DFT results

Q: What does r2SCAN-L give for HfSnPtS6 (P3m1)?
A: The hole mass (harmonic mean over directions) is 1.462 m_e.

Task: estimate the DFT-r2SCAN result for Cd2Ge2AsP3 (C2).
Answer: hole mass (harmonic mean over directions) 0.157 m_e, highest zone-centre vibration of the computed cell 374.3 cm⁻¹ and energy of mixing from CdGeP2 and CdGeAs2 in the I-42d structure 2.987 meV/atom